| formula | space group | method | formation energy [eV atom⁻¹] |
|---|---|---|---|
| rhombohedral Mg4VO5 | R-3m, #166 | r²SCAN | -2.76 |
| orthorhombic CuGeO3 | Pbcm, #57 | r²SCAN+U | -1.44 |
| orthorhombic Cu2Mg2O3 | Pmm2, #25 | r²SCAN | -1.88 |
| triclinic LaCo2AlO5 | P-1, #2 | r²SCAN+U | -2.56 |